First-principles data

## ordered Hf0.5Ti0.5Mo (No. 123)
DFT (r2SCAN) results
volume: 17 Å^3/atom